According to PBEsol+DMFT, WCo₃Cu₂ (No. 123) has a long-time d-shell moment in the paramagnet (maximum over sites) of 1.317 μB, a max. d-shell μ_inst of 1.745 μB and a mass enhancement m*/m of 3.006. At the PBEsol+DMFT level, Hf₃Ru₂Cu (No. 123) shows a long-time d-shell moment in the paramagnet (maximum over sites) of 0.000 μB, a max. d-shell μ_inst of 1.460 μB and a mass enhancement m*/m of 1.023. At the PBEsol+DMFT level, Heusler NbCo₂Al shows a long-time d-shell moment in the paramagnet (maximum over sites) of 0.579 μB, a max. d-shell μ_inst of 1.709 μB and a mass enhancement m*/m of 2.085. At the PBEsol+DMFT level, CrMn₂Ga (No. 225) (biaxially strained by +2.4% in the (001) plane, cell otherwise fixed) shows a long-time d-shell moment in the paramagnet (maximum over sites) of 4.035 μB and a max. d-shell μ_inst of 4.185 μB. According to PBEsol+DMFT, ScZnCoGa (F-43m) has a long-time d-shell moment in the paramagnet (maximum over sites) of 0.487 μB, a max. d-shell μ_inst of 1.446 μB and a mass enhancement m*/m of 1.508. According to PBEsol+DMFT, cubic double perovskite Sr₂MnWO₆ has a long-time d-shell moment in the paramagnet (maximum over sites) of 4.770 μB and a max. d-shell μ_inst of 4.794 μB. At the PBEsol+DMFT level, ZrNi4Ga (F-43m) shows a long-time d-shell moment in the paramagnet (maximum over sites) of 0.081 μB, a max. d-shell μ_inst of 1.025 μB and a mass enhancement m*/m of 1.399. At the PBEsol+DMFT level, Ti2Rh2Co3Ni (Fmmm) shows a long-time d-shell moment in the paramagnet (maximum over sites) of 0.450 μB, a max. d-shell μ_inst of 1.590 μB and a mass enhancement m*/m of 1.599.